First-principles data

Crystal & System & Functional & Remark & Result \\
\hline
otherwise H-terminated Si(001)-(2×1) with rebonded SB steps & reaction H2Se(g) → SeH* + H* (dissociative adsorption) at two neighbouring rebonded atoms at a step's foot (bare Si and bare Si), 4.73 nm² surface cell & r2SCAN+rVV10 & not checked against measurements & adsorption energy before reaction (negative if bound) -0.30 eV; reaction energy (from the separated reactants to the product) -2.98 eV \\
near-interface interstitial H atom in the Al2O3-on-GaN(0001) stack & N-face (000-1) GaN/Al2O3 interface 2, 5.1 Å on the GaN side, bonded to 1 N in charge state +1, to 3 Ga in charge state -1 & TASK & one site in one model; the same calculation in HSE06 missed its lab check & effective correlation energy U (charge 0) -2.13 eV \\
polar orthorhombic (Pca21) Hf0.5Zr0.5O2 with Lu on 12.5% of the cation sites and Ta on 12.5% of the cation sites & stress-free, one quasi-random Hf12Zr12Lu4Ta4O64 cell & DFT-LDA & not checked against measurements & lattice constant a 5.197 Å; lattice constant b 4.998 Å; lattice constant c 5.019 Å \\
bixbyite diindium trioxide & As_{In} center, S6 site of the In sublattice, net charge +2, 1x10^20 defects per cm^3, ignoring scattering by free electrons and holes & PBEsol (partly with r2SCAN force constants) + T-matrix and Boltzmann transport & the same calculation in r2SCAN missed its lab check on dopants that give free carriers; the defect's scattering is probably a little low & mean phonon-defect scattering rate from the force-constant change alone (0.5 THz) 0.012 ns⁻¹; mean phonon-defect scattering rate from the force-constant change alone (1 THz) 0.19 ns⁻¹; mean phonon-defect scattering rate from the force-constant change alone (1.5 THz) 1.0 ns⁻¹; mean phonon-defect scattering rate from the force-constant change alone (2 THz) 3.7 ns⁻¹; mean phonon-defect scattering rate from the force-constant change alone (3 THz) 41 ns⁻¹; mean phonon-defect scattering rate from the force-constant change alone (4 THz) 73 ns⁻¹ \\
gas-phase ion-pair formation e⁻ + GaMe3(SMe2) → GaMe2(SMe2)⁺ + CH3⁻ + e⁻ & - & B2GP-PLYP-D3(BJ)//ωB97X-D3(BJ) & not checked against measurements & thermochemical threshold energy at 0 K 8.16 eV \\
amorphous SiO2 with 4.1 OH per nm² & reaction O-H* + HfCp2Cl2 → O-Hf(C5H5)Cl2* + CpH (HfCp2Cl2 = dichlorobis(cyclopentadienyl)hafnium) at a full inhibitor layer of (dimethylamino)trimethylsilane (bound by SiMe3(NMe2) + H* → SiC3H9* + C2H7N; 2.8 per nm²), 1.45 nm² cell & rev-vdW-DF2//r2SCAN+rVV10 & not checked against measurements; one patch of a glass that a learned potential made; the slab has a lower form & reaction energy (from the separated reactants to the separated products) 0.92 eV \\
amorphous InGaZnO4 of low density (5.24 g/cm³) & O atom (bonded to 2 In and 2 Zn at 2.03 to 2.29 Å), defect-free, quenched sample 5 & LAK on r2SCAN geometries & such values missed their lab check; a learned potential made the glass & quadrupole coupling C_Q of ¹⁷O -1.83 MHz \\
gas-phase reaction Ni(EtCp)2 + H2 → Ni(EtCp)H + EtCpH & - & PBE0-D3(BJ) & not checked against measurements; the saddle lies below the separated products; oxidative addition wasn't searched & activation enthalpy at 298 K (one step, from separated reactants) 133.8 kJ/mol; activation entropy at 298 K and 1 bar (one step, from separated reactants) -115 J/(mol K) \\